Q: What does r²SCAN+rVV10 give for the reaction AlI2* + F* → Al vacancy + AlFI2(g) at a top Al atom (originally bonded to 2 O and 2 F) on a-Al2O3 surface, F surface density 7.2 nm⁻² (1.11 nm² cell) (remark: not checked against measurements; a state may be metastable; one patch of a glass that a learned potential made; the surface is metastable, as it has a lower form)?
A: The desorption energy of the etch product is 3.06 eV.

Task: estimate the r²SCAN-D4//ωB97X-D3(BJ) result for the metathesis reaction MoO2Br2 + SiH2Cl2 → MoO2BrCl + SiH2BrCl in the gas phase (remark: not checked against measurements).
Answer: reaction enthalpy at 298 K 9.4 kJ/mol